Simulation summary

| compound | symmetry | case | theory | a [Å] | c-axis length [Å] | mean dopant-site bond length (CN = 6) [Å] | atomic volume change ΔΩ/Ω_0 [%] |
|---|---|---|---|---|---|---|---|
| ordered Mg0.8Zn0.2O | R-3m | Ag substitutional on Mg (AgMg) (site 2 of 2), 1 of 16 replaced | GGA-PBEsol | 3.007 | 36.75 | 2.240 | 1.860 |